Simulation summary

## single Sb adatom on bare CoSi2(111), ending in a Si-Co-Si trilayer
RPBE results
remark: the same calculation in r2SCAN+rVV10 missed its lab check on barriers
adatom migration barrier for hopping in the most favorable direction: 0.637 eV

## Zr adatom on Ta(110)
DFT (PBEsol) results
remark: the same calculation in r2SCAN+rVV10 missed its lab check on barriers
adatom migration barrier for hopping in the most favorable direction: 0.273 eV

## Ir adatom on Pd(111)
r2SCAN+rVV10 results
remark: this method missed its lab check on barriers; the slab's magnetism may be an artefact
adatom migration barrier for hopping in the most favorable direction: 0.120 eV

## a single Ir adatom on graphene under 3% of biaxial tension
rev-vdW-DF2 results
remark: the same calculation in r2SCAN+rVV10 missed its lab check on barriers
adatom migration barrier for hopping in the most favorable direction: 0.001 eV

## single Pt adatom on 4H-SiC(0001), with one H on each top Si atom
HSE06//r2SCAN+rVV10 results
remark: the same calculation in r2SCAN+rVV10 missed its lab check on barriers; it has partly or wholly broken a bond of the surface
adatom migration barrier for hopping in the most favorable direction: 0.272 eV

## single boron adatom on a bare TiC(100) surface
r2SCAN+rVV10 results
remark: this method missed its lab check on barriers
adatom migration barrier for hopping in the most favorable direction: 1.471 eV

## a single Zn adatom on TiN(111), with a full layer of NH in the places of the next N
rev-vdW-DF2 results
remark: the same calculation in r2SCAN+rVV10 missed its lab check on barriers; an idealized termination
adatom migration barrier for hopping in the most favorable direction: 0.008 eV

## Co monomer on Mo(110) with a quarter of the first-layer atoms replaced by Pt
RPBE results
remark: not checked against measurements; functionals disagree on its spin; the added element's arrangement is assumed
adatom migration barrier for hopping in the most favorable direction: 0.693 eV
barrier for replacement of a surface-layer atom by the adatom (exchange process): 0.715 eV

## one lead atom adsorbed on a 1T-phase HfS2 monolayer
DFT (PBEsol) results
remark: the same calculation in r2SCAN+rVV10 missed its lab check on barriers
adatom migration barrier for hopping in the most favorable direction: 0.405 eV

## single iron adatom on a bare ZrN(100) surface
rev-vdW-DF2 results
remark: the same calculation in r2SCAN+rVV10 missed its lab check on barriers; the program warned about an electronic state
adatom migration barrier for hopping in the most favorable direction: 0.873 eV

## Co monomer on Cu(111) with a quarter of the first-layer atoms replaced by Ge
DFT (PBEsol) results
remark: not checked against measurements; the added element's arrangement is assumed
adatom migration barrier for hopping in the most favorable direction: 0.184 eV
barrier for replacement of a surface-layer atom by the adatom (exchange process): 0.479 eV

## Sb adatom on Ni(111)
RPBE results
remark: the same calculation in r2SCAN+rVV10 missed its lab check on barriers
adatom migration barrier for hopping in the most favorable direction: 0.072 eV